Calculated properties

Formula & Space group & System & Theory & Remark & Result \\
\hline
MoP & P-6m2 & Li migration by the vacancy mechanism, on Mo's site, paired with a vacancy of Mo & r²SCAN & a structure wasn't relaxed in its final electronic state & Bader charge on Li at the saddle point 0.86 e; magnetic moment of Li at the transition state 0 μ_B; relaxation volume ΔV_rel at the transition state 6.3 Å3; shortest Li–P separation in the transition-state geometry 2.49 Å; shortest Li–Mo separation in the transition-state geometry 3.16 Å \\
B₂Zr & P6/mmm & Li-for-Zr substitution (Li_Zr) & r²SCAN & - & QTAIM atomic charge q(Li) 0.88 e; Li site moment, m(Li) 0 μ_B; relaxation volume -2.9 Å3; shortest Li-B interatomic distance 2.52 Å; shortest Li-Zr interatomic distance 3.14 Å \\
Nb & Im3̄m & vacancy-assisted Li migration, substituting for Nb, as a complex with a vacant Nb site & r²SCAN & - & Bader charge on Li at the saddle point 0.83 e; magnetic moment of Li at the transition state 0 μ_B; relaxation volume ΔV_rel at the transition state -10.1 Å3; shortest Li–Nb separation in the transition-state geometry 2.81 Å \\
CNb & Fm3̄m & Li hopping between interstitial positions & r²SCAN & - & Bader charge on Li at the saddle point 0.77 e; magnetic moment of Li at the transition state 0 μ_B; relaxation volume ΔV_rel at the transition state 10.4 Å3; shortest Li–C separation in the transition-state geometry 1.76 Å; shortest Li–Nb separation in the transition-state geometry 2.02 Å \\
HfC & Fm-3m & Li migration by the vacancy mechanism, on Hf's site, paired with a vacancy of Hf & r²SCAN & - & QTAIM charge of Li in the ground-state configuration 0.86 e; local magnetic moment on Li in the most stable configuration 0 μ_B; ΔV_rel (ground state) -3.8 Å3; closest Li-C contact in the lowest-energy structure 2.22 Å \\
AlNTi₂ & P6₃/mmc & Li hopping between interstitial positions & r²SCAN & a structure wasn't relaxed in its final electronic state & QTAIM charge of Li in the ground-state configuration 0.76 e; local magnetic moment on Li in the most stable configuration 0 μ_B; ΔV_rel (ground state) 8.3 Å3; closest Li-Al contact in the lowest-energy structure 2.15 Å; closest Li-Ti contact in the lowest-energy structure 2.79 Å \\